Computed values

Calculations on Ge$_5$Si [C2/m] with PET-OMAD-S (machine-learned potential) yield a volume of 22.2 Å³/atom.
Calculations on Ca$_2$Y$_4$AlGaO$_2$ [I4/mmm] with GGA-PBEsol yield a volume of 20.4 Å³/atom.
Calculations on KVN2 [I41/amd] with OFR2 yield a volume of 17.3 Å³/atom.
With r²SCAN, we obtain for Zn2Ge2AsSb3 [C2] a volume of 26.9 Å³/atom.